Computed values

gaseous Nb(NtBu)H2 (name: (tert-butylimido)dihydridoniobium) was studied in r²SCAN-D4//ωB97X-D3(BJ) (remark: not checked against measurements; a ground state's spin is unsure), where its adiabatic ionization energy (the cation is rearranged) equals 7.01 eV. Within ωB97M-V//r²SCAN+rVV10, HfI4 adsorbed on a full inhibitor layer of butylphosphonic acid (bound by BuPO3H2 + OH* → PC4H10O3* + H2O; 3.3 per nm²), less one molecule per cell, on amorphous HfO2 surface with an OH density of 6.7 nm⁻² (supercell area of 1.19 nm²) (remark: not checked against measurements; one patch of a glass that a learned potential made) is found to have a molecular adsorption energy (negative if bound) of -1.87 eV. Zr at the Mo Σ3 (111) symmetric tilt GB with [1-10] tilt axis (bcc) (replacing the most tightly squeezed molybdenum atom, one solute atom for every 0.69 nm²) was studied in r2SCAN (remark: this method missed its lab check), where its segregation energy from a substitutional site in bulk Mo (negative if bound) equals 0.79 eV. the gas-phase dissociative electron attachment e⁻ + Mo(NtBu)(NMe2)2 → Mo(NMe2)2 + NtBu⁻ was studied in r²SCAN-D4//ωB97X-D3(BJ) (remark: not checked against measurements; the double hybrid and the other functionals disagree; a ground state's spin is unsure), where its thermochemical threshold energy at 0 K equals 4.15 eV. Mo(PF3)3* on the Si-terminated hexagonal MoSi2(10-11) surface was studied in r²SCAN+rVV10//rev-vdW-DF2 (remark: the same calculation in rev-vdW-DF2 missed its lab check), where its formation energy (against Mo(s), HF(g), PH3(g) and H2(g)) equals -8.22 eV. Within RPBE//r²SCAN+rVV10, the reaction Hf* + 4 F* + 2 PMe3(g) → Hf vacancy + HfF4(PMe3)2(g) at a top Hf atom (originally bonded to 6 F) on HfF4(100) (1.52 nm² cell) (remark: not checked against measurements) is found to have an overall reaction energy per atom removed of 0.05 eV. An O atom (bonded to 1 Ga and 2 Zn; 3.14 Å from the defect) at an O vacancy holding one H (charge +1; as H on metal; the missing O was bonded to 2 Ga and 1 Zn; nearest metals Ga at 1.8 Å, Ga at 2.1 Å, Ga at 3.2 Å, Zn at 3.4 Å and Zn at 3.4 Å) in amorphous In-Ga-Zn oxide (In:Ga:Zn = 1:1:2) was studied in r2SCAN (remark: such values missed their lab check; a learned potential made the glass; includes a lasting rearrangement of the glass), where its quadrupole coupling C_Q of ¹⁷O equals 5.94 MHz and its field-gradient asymmetry η equals 0.82. the gas-phase ion-pair formation e⁻ + MgCl(OtBu) → MgCl⁻ + OtBu⁺ (rearranged) + e⁻ was studied in B2GP-PLYP-D3(BJ)//ωB97X-D3(BJ) (remark: not checked against measurements), where its thermochemical threshold energy at 0 K equals 8.49 eV.